Relaxed structures from a DFT study of adsorbed atomic Cl on the (100) surface of TiN (Fm-3m); unreconstructed, with the step along [010], on the vicinal (501) surface with terraces 10.5 Å wide, one Cl per 8.4 Å of step

They can include metastable forms, forms that only their symmetry keeps from distorting, and reference structures, such as a clean host or a free molecule. Many lattices were held, and may come from another functional.

A slab (1 Cl, 50 N and 50 Ti atoms), relaxed in PBEsol with the first 48 atoms held:
101
Lattice="8.4218 0 0 0 10.7357 0 0 0 23.9" pbc="T T F"
Ti 0 7.432 5.495
N 2.105 7.432 5.495
Ti 4.211 7.432 5.495
N 6.316 7.432 5.495
N 0 9.497 5.908
Ti 2.105 9.497 5.908
N 4.211 9.497 5.908
Ti 6.316 9.497 5.908
Ti 0 0.826 6.321
N 2.105 0.826 6.321
Ti 4.211 0.826 6.321
N 6.316 0.826 6.321
N 0 2.89 6.734
Ti 2.105 2.89 6.734
N 4.211 2.89 6.734
Ti 6.316 2.89 6.734
Ti 0 4.955 7.147
N 2.105 4.955 7.147
Ti 4.211 4.955 7.147
N 6.316 4.955 7.147
N 0 7.02 7.56
Ti 2.105 7.02 7.56
N 4.211 7.02 7.56
Ti 6.316 7.02 7.56
Ti 0 9.084 7.973
N 2.105 9.084 7.973
Ti 4.211 9.084 7.973
N 6.316 9.084 7.973
N 0 0.413 8.385
Ti 2.105 0.413 8.385
N 4.211 0.413 8.385
Ti 6.316 0.413 8.385
Ti 0 2.477 8.798
N 2.105 2.477 8.798
Ti 4.211 2.477 8.798
N 6.316 2.477 8.798
N 0 4.542 9.211
Ti 2.105 4.542 9.211
N 4.211 4.542 9.211
Ti 6.316 4.542 9.211
Ti 0 6.607 9.624
N 2.105 6.607 9.624
Ti 4.211 6.607 9.624
N 6.316 6.607 9.624
N 0 8.671 10.037
Ti 2.105 8.671 10.037
N 4.211 8.671 10.037
Ti 6.316 8.671 10.037
N 2.105 0.004 10.434
N 6.316 0.007 10.432
Ti 4.213 0.004 10.466
Ti 8.419 0.004 10.466
N 0 2.074 10.851
Ti 2.105 2.07 10.872
N 4.21 2.073 10.851
Ti 6.316 2.074 10.882
N 2.105 4.129 11.328
N 6.316 4.13 11.328
Ti 0.002 4.113 11.363
Ti 4.209 4.113 11.363
N 0 6.19 11.694
Ti 2.105 6.215 11.676
N 4.211 6.19 11.694
Ti 6.316 6.193 11.671
N 2.105 8.242 12.117
Ti 0.028 8.256 12.079
Ti 4.182 8.256 12.079
N 6.316 8.25 12.081
N -0.001 10.317 12.493
Ti 2.105 10.264 12.461
N 4.211 10.318 12.492
Ti 6.316 10.289 12.466
Ti 0.003 1.648 12.898
N 2.105 1.642 12.916
Ti 4.207 1.648 12.898
N 6.316 1.647 12.922
N 0 3.728 13.432
N 4.21 3.728 13.432
Ti 2.105 3.845 13.49
Ti 6.316 3.841 13.49
Ti 0.001 5.891 13.663
Ti 4.209 5.892 13.663
N 2.105 5.821 13.765
N 6.316 5.833 13.804
Ti 6.316 7.879 14.028
N 4.225 7.85 14.176
N 8.406 7.85 14.176
Ti 2.105 7.837 14.255
Ti 0.001 9.893 14.431
Ti 4.209 9.893 14.43
N 2.105 9.883 14.568
N 6.316 9.861 14.598
Ti 2.105 1.17 14.826
Ti 6.316 1.167 14.833
N 0.001 1.149 15.021
N 4.209 1.149 15.02
Ti 0 3.041 15.294
Ti 4.21 3.041 15.294
N 2.105 3.113 15.436
N 6.316 3.115 15.448
Cl 2.105 7.351 16.565

A slab (1 Cl, 50 N and 50 Ti atoms), relaxed in PBEsol with the first 48 atoms held:
101
Lattice="8.4218 0 0 0 10.7357 0 0 0 23.9" pbc="T T F"
Ti 0 7.432 5.495
N 2.105 7.432 5.495
Ti 4.211 7.432 5.495
N 6.316 7.432 5.495
N 0 9.497 5.908
Ti 2.105 9.497 5.908
N 4.211 9.497 5.908
Ti 6.316 9.497 5.908
Ti 0 0.826 6.321
N 2.105 0.826 6.321
Ti 4.211 0.826 6.321
N 6.316 0.826 6.321
N 0 2.89 6.734
Ti 2.105 2.89 6.734
N 4.211 2.89 6.734
Ti 6.316 2.89 6.734
Ti 0 4.955 7.147
N 2.105 4.955 7.147
Ti 4.211 4.955 7.147
N 6.316 4.955 7.147
N 0 7.02 7.56
Ti 2.105 7.02 7.56
N 4.211 7.02 7.56
Ti 6.316 7.02 7.56
Ti 0 9.084 7.973
N 2.105 9.084 7.973
Ti 4.211 9.084 7.973
N 6.316 9.084 7.973
N 0 0.413 8.385
Ti 2.105 0.413 8.385
N 4.211 0.413 8.385
Ti 6.316 0.413 8.385
Ti 0 2.477 8.798
N 2.105 2.477 8.798
Ti 4.211 2.477 8.798
N 6.316 2.477 8.798
N 0 4.542 9.211
Ti 2.105 4.542 9.211
N 4.211 4.542 9.211
Ti 6.316 4.542 9.211
Ti 0 6.607 9.624
N 2.105 6.607 9.624
Ti 4.211 6.607 9.624
N 6.316 6.607 9.624
N 0 8.671 10.037
Ti 2.105 8.671 10.037
N 4.211 8.671 10.037
Ti 6.316 8.671 10.037
N 2.108 0.006 10.432
N 6.32 0.006 10.432
Ti 0.003 0.006 10.465
Ti 4.214 0.004 10.465
N 4.215 2.07 10.848
N 0.004 2.076 10.853
Ti 2.101 2.072 10.875
Ti 6.33 2.072 10.875
N 2.11 4.127 11.323
Ti 4.216 4.113 11.347
N 6.323 4.127 11.323
Ti 0.005 4.122 11.379
N 0.005 6.187 11.707
Ti 2.089 6.188 11.671
N 4.216 6.187 11.69
Ti 6.344 6.189 11.671
Ti 0.006 8.232 12.079
N 2.109 8.245 12.083
N 6.324 8.245 12.084
Ti 4.217 8.252 12.079
N 0.007 10.312 12.492
Ti 2.12 10.289 12.467
N 4.218 10.31 12.488
Ti 6.316 10.288 12.467
N 2.11 1.644 12.917
Ti 4.219 1.631 12.886
N 6.329 1.644 12.918
Ti 0.008 1.653 12.913
N 0.009 3.728 13.425
N 4.22 3.718 13.42
Ti 2.132 3.825 13.47
Ti 6.307 3.825 13.472
Ti 4.219 5.888 13.652
N 2.127 5.821 13.78
N 6.312 5.821 13.781
Ti 0.008 5.86 13.789
Ti 2.111 7.87 14.036
Ti 6.328 7.87 14.036
N 4.22 7.832 14.218
N 0.009 7.862 14.188
Ti 0.01 9.898 14.429
Ti 4.22 9.884 14.424
N 2.117 9.857 14.604
N 6.324 9.857 14.603
Ti 2.074 1.17 14.832
Ti 6.37 1.17 14.832
N 4.221 1.135 15.004
N 0.011 1.158 15.043
Ti 4.221 3.012 15.28
Ti 0.013 3.143 15.304
N 2.161 3.097 15.412
N 6.282 3.097 15.411
Cl 0.013 5.382 16.272

A slab (1 Cl, 50 N and 50 Ti atoms), relaxed in PBEsol with the first 48 atoms held:
101
Lattice="8.4218 0 0 0 10.7357 0 0 0 23.9" pbc="T T F"
Ti 0 7.432 5.495
N 2.105 7.432 5.495
Ti 4.211 7.432 5.495
N 6.316 7.432 5.495
N 0 9.497 5.908
Ti 2.105 9.497 5.908
N 4.211 9.497 5.908
Ti 6.316 9.497 5.908
Ti 0 0.826 6.321
N 2.105 0.826 6.321
Ti 4.211 0.826 6.321
N 6.316 0.826 6.321
N 0 2.89 6.734
Ti 2.105 2.89 6.734
N 4.211 2.89 6.734
Ti 6.316 2.89 6.734
Ti 0 4.955 7.147
N 2.105 4.955 7.147
Ti 4.211 4.955 7.147
N 6.316 4.955 7.147
N 0 7.02 7.56
Ti 2.105 7.02 7.56
N 4.211 7.02 7.56
Ti 6.316 7.02 7.56
Ti 0 9.084 7.973
N 2.105 9.084 7.973
Ti 4.211 9.084 7.973
N 6.316 9.084 7.973
N 0 0.413 8.385
Ti 2.105 0.413 8.385
N 4.211 0.413 8.385
Ti 6.316 0.413 8.385
Ti 0 2.477 8.798
N 2.105 2.477 8.798
Ti 4.211 2.477 8.798
N 6.316 2.477 8.798
N 0 4.542 9.211
Ti 2.105 4.542 9.211
N 4.211 4.542 9.211
Ti 6.316 4.542 9.211
Ti 0 6.607 9.624
N 2.105 6.607 9.624
Ti 4.211 6.607 9.624
N 6.316 6.607 9.624
N 0 8.671 10.037
Ti 2.105 8.671 10.037
N 4.211 8.671 10.037
Ti 6.316 8.671 10.037
N 2.103 0.008 10.432
N 6.317 0.008 10.432
Ti -0.001 0.011 10.455
Ti 4.21 0.003 10.461
N 8.421 2.07 10.849
Ti 2.109 2.075 10.878
N 4.21 2.073 10.852
Ti 6.311 2.075 10.878
N 2.104 4.128 11.328
N 6.315 4.128 11.328
Ti 4.21 4.114 11.365
Ti 8.421 4.105 11.363
Ti 2.103 6.19 11.67
N 4.209 6.191 11.695
Ti 6.316 6.19 11.67
N 8.42 6.195 11.695
N 2.104 8.248 12.085
N 6.315 8.249 12.084
Ti 4.21 8.261 12.077
Ti 8.42 8.285 12.081
Ti 2.075 10.291 12.466
N 4.209 10.318 12.488
Ti 6.342 10.29 12.466
N 8.42 10.312 12.515
N 2.104 1.647 12.924
Ti 4.209 1.641 12.897
N 6.314 1.647 12.924
Ti 8.42 1.625 12.891
N 4.209 3.723 13.433
N 8.42 3.718 13.427
Ti 2.104 3.839 13.491
Ti 6.314 3.839 13.492
Ti 4.209 5.889 13.662
Ti 8.419 5.884 13.656
N 2.103 5.83 13.802
N 6.315 5.829 13.803
Ti 2.102 7.878 14.039
Ti 6.314 7.878 14.039
N 4.208 7.843 14.213
N 8.419 7.832 14.167
Ti 4.208 9.897 14.419
N 2.116 9.869 14.56
N 6.299 9.87 14.558
Ti 8.42 9.853 14.625
Ti 2.104 1.162 14.837
Ti 6.314 1.162 14.837
N 4.208 1.144 15.019
N 8.419 1.173 14.987
Ti 4.209 3.036 15.295
Ti 8.42 3.047 15.29
N 2.102 3.116 15.447
N 6.315 3.116 15.447
Cl 8.409 9.397 16.945
